Computed values

TiSiN2O [P2_1]; DFT-PBE; formation energy: -1.71 eV per atom